Computed values

With RPBE//rev-vdW-DF2, we obtain for the reaction Ru(EtCp)(dmpd)* → Ru(CH3C(CH)CHC(CH2)CH3)(EtCp)* + H* on Ru(10-15) precovered with 5.9 NH per nm² (1.69 nm² cell, dmpd: 2,4-dimethylpentadienyl) (remark: the layer rearranges into a higher form than its reference, and a lower one may exist; the search may have missed a lower arrangement of the layer) a TS energy vs. gas-phase reactant of 0.84 eV and a TS energy shift, covered minus clean surface, gas-referenced of 2.00 eV.